DFT results

formula	symmetry	case	method	remark	result
Sr3CaFe4O12	Amm2	K substituting for Sr (site 3 of 3), 1 in 6	HSE	-	ΔE_sub 4.89 eV
NaZr2AsTe2	R-3m, #166	neutral interstitial tellurium (Te_i), supercell size: 24 atoms	GGA-PBEsol	-	DOS near E_F (about ±0.4 eV) 0.298 states/eV per atom
Zr3C2Sn	P63/mmc	Hf substituting for Zr (3-fold site), 1 in 18	HSE	-	ΔE_sub 0.10 eV
Mg2MnCl6	-	two-dimensional crystal	HSE	-	computed largest energy gap near the Fermi level 5.020 eV; computed E_gap (HOMO-LUMO) 5.020 eV; largest atomic spin magnetic moment 4.615 μ_B
LaZrGe	P4/nmm, #129	neutral zirconium-on-lanthanum antisite (Zr_La), supercell size: 24 atoms	r²SCAN	doubtful: the result may have an error that comes from the set-up or the analysis	mean radial displacement of the defect's first coordination shell (positive outward) -0.054 Å
BeZnGe2As4	I-42m, #121	tellurium atom occupying an arsenic lattice site (Te_As), 1 out of 16	vdW-DF3-opt2	doubtful: it includes the strain energy of another functional's geometry	ΔE_sub 0.33 eV
Magnéli phase Ti5O9	-	manganese atom occupying a titanium lattice site (Mn_Ti) (site 1 of 6), 1 out of 10	r²SCAN	-	DOS near E_F (about ±0.4 eV) 0.396 states/eV per atom; spin polarization ratio near the Fermi energy 47.15 %; cell spin magnetic moment 6.995 μ_B; largest atomic spin magnetic moment 4.030 μ_B
ZrTiSn	P4/nmm	-	GGA-PBEsol	-	cell volume per atom 20.3 Å³/atom
Ti3Ta2C4(001) surface	C2/m, #12	t_film = 13.0 Å	HSE	doubtful: it includes the strain energy of another functional's geometry	specific surface energy 2.79 J/m²
MnPt4Pd3	I4/mmm, #139	neutral platinum-on-manganese antisite (Pt_Mn), 32-atom supercell, elemental reference states	HSE	doubtful: it includes the strain energy of another functional's geometry	E_form 2.19 eV
K6MnTe4	P63mc, #186	iron atom occupying a manganese lattice site (Fe_Mn), 1 out of 4	r²SCAN	-	length of lattice vector a 10.96 Å; cell length c 8.401 Å; average of the 4 shortest interatomic distances from the doping site 2.726 Å; per-atom volume change ΔV/V_0 -0.391 %
Ni8Au3	C2/m, #12	-	PET-OMat-S (machine-learned potential)	-	Hill shear modulus 54.85 GPa; E_VRH 149.3 GPa; maximum zone-centre vibrational frequency of the computational cell 255.5 cm⁻¹; VRH Poisson's ratio 0.361; longitudinal wave speed c_L in a polycrystal 4.479 km s⁻¹; transverse wave speed c_T in a polycrystalline solid 2.090 km s⁻¹